DFT results

Crystal, Symmetry, System, Theory, net magnetic moment μ [Bohr magnetons per atom]
TiVO4, I41md, "(100) surface, 9.7 Å film", TM, 0.17
BiMoO4, Pnc2, "(010) facet, slab thickness = 5.4 Å", HSE, 0.17
NiPtCo2, I4/mmm, "(100) facet, slab thickness = 5.4 Å", WC, 1.25
NiMgN, P4/mmm, "(110) facet, slab thickness = 13.2 Å", LDA, 0.01
Heusler NbCo2Al, Fm-3m, "(110) surface, 8.3 Å film", GGA-PBEsol, 0.07
MnLiKCl6, P312, -, HSE12s, 0.33
CoBaTe2O8, C2/m, -, mTASK, 0.25
CaCoPdGe2, I-4m2, "(100) surface, 8.1 Å film", r²SCAN, 0.18